PBE gives Cd substituting for Tl in TlIn (space group R-3m) (12.5% Cd) a DOS near EF (about ±0.4 eV) of 0.490 states/eV per atom. PBE gives Ge2Pd6Si (space group #174) a DOS near EF (about ±0.4 eV) of 0.226 states/eV per atom.